Simulation summary

At the r²SCAN+U+rVV10 level, SrMn2O4 in Ama2 shows a lowest energy among non-FM spin configurations, referenced to FM of -19 meV per magnetic atom.
At the r²SCAN level, Mg7ZrAu8 in Pm-3m, #221 shows a cell volume per atom of 17.9 A^3/atom.
At the GGA-PBE level, Yb2SbF7 in Cmcm, #63 shows a formation energy per atom of -3.07 eV/atom.
According to r²SCAN+rVV10, BaSr2(PO4)2 in R-3m has a formation energy per atom of -3.21 eV/atom.